First-principles data

- NiAl (Pm-3m), molybdenum diffusion via vacancies, substituting for Ni, as a complex with a vacant Ni site: r2SCAN (remark: this method missed its lab check; an upper bound) activation energy of diffusion at a fixed vacancy concentration 2.71 eV